compound; symmetry; system; method; net μ_spin per cell [Bohr magnetons]; maximum atom-resolved spin moment [Bohr magnetons]
scheelite-type BaWO4; I41/a; Pb substituting for W, 25% Pb; GGA-PBEsol; 2; 0.534